DFT results

When TiSnSe4 in C2/m is calculated with r2SCAN+rVV10, the elastic modulus c11 is 33.6 GPa, the elastic modulus c12 is 28.9 GPa, the elastic modulus c13 is 26.2 GPa, the elastic modulus c22 is 97.7 GPa, the elastic modulus c23 is 24.8 GPa and the elastic modulus c33 is 81.1 GPa. We ran r2SCAN+U+rVV10 on triclinic Ag2 Cl8 La1 Mn1 in P-1 and found that its normalized first moment of the occupied Mn 3d projected density of states about the VBM is -4.04 eV, its Cl 3p orbital occupancy per atom is 5.5 and its normalized first moment of the occupied Cl 3p projected density of states about the VBM is -2.55 eV. We ran r²SCAN on monoclinic Au1 Hf2 Pd6 in C2/m and found that its real part of the dielectric constant at a wavelength of 633 nm is 6.5 and its imaginary relative permittivity (2nk) at 633 nm is 20. We ran r2SCAN+rVV10 on rhombohedral Gd1 K1 Se1 Te1 in R3m and found that its Weiss constant θ is -8.4 K. We ran r²SCAN on tetragonal B2 P1 Rh5 Sc2 in P4/mbm and found that its Sc 3d orbital occupancy per atom is 1.8, its occupied Sc 3d band center relative to the Fermi level is -3.32 eV, its Rh 4d orbital occupancy per atom is 8.2, its occupied Rh 4d band center relative to the Fermi level is -3.60 eV, its B 2p orbital occupancy per atom is 2.5 and its occupied B 2p band center relative to the Fermi level is -4.74 eV. When CmMoO4Cl in Pc is calculated with r²SCAN, the per-atom curium 6d orbital population (occupied states) is 1.1, the center of gravity of occupied Cm 6d states relative to the valence band edge Ev is -3.02 eV, the per-atom curium 5f orbital population (occupied states) is 7.1, the center of gravity of occupied Cm 5f states relative to the valence band edge Ev is -1.00 eV, the Mo 4d orbital occupancy per atom is 3.3 and the normalized first moment of the occupied Mo 4d projected density of states about the VBM is -4.56 eV. We ran r2SCAN shifted to the HSE06 gap on triclinic Cu1 F1 O3 Sb1 in P-1 and found that its photon energy at which the direct absorption coefficient reaches 1 μm⁻¹ is 3.11 eV, its theoretical offset of the absorption onset above the band gap is 0.37 eV, its photon energy at which the direct absorption coefficient reaches 10 μm⁻¹ is 3.30 eV, its α_dir(589 nm) is 0.00 per μm and its ideal solar cell efficiency η (thickness L = 0.5 μm, direct absorption) is 3.3 %. When CdBeSe2 in P-4m2 is calculated with r²SCAN, the formation energy per atom is -0.77 eV/atom.